DFT results

Task: estimate the PBEsol on HSE06 geometries result for the O_N–Ge_Al center in AlN (charge +1, spin 1/2, about Cs symmetry, nucleus: N with 1 Ge at 1.89 Å and 3 Al at 1.90 to 1.93 Å, 1.89 Å from the atom with the most spin, mean of 2 alike) (remark: this charge is never the stable one).
Answer: isotropic ¹⁴N hyperfine coupling a 24.2 MHz, axial ¹⁴N hyperfine coupling b (A∥ = a + 2b) 4.23 MHz, quadrupole coupling eQVzz/h of ¹⁴N 1.82 MHz and net spin on the atom (in its Voronoi cell) 0.087 electrons

Q: What does HSE give for the Mn_Ga–B_Ga center in GaN (charge 0, spin 2, about C1 symmetry, nucleus: N with 3 Ga at 1.92 to 1.94 Å and 1 Mn at 2.00 Å, 2.0 Å from the atom with the most spin)?
A: The isotropic ¹⁴N hyperfine coupling a is 2.42 MHz, the axial ¹⁴N hyperfine coupling b (A∥ = a + 2b) is -0.64 MHz, the quadrupole coupling eQVzz/h of ¹⁴N is -0.96 MHz, the field-gradient asymmetry η is 0.29, the net spin on the atom (in its Voronoi cell) is 0.042 electrons and the net s spin on the atom (in its PAW sphere) is 0.003 electrons.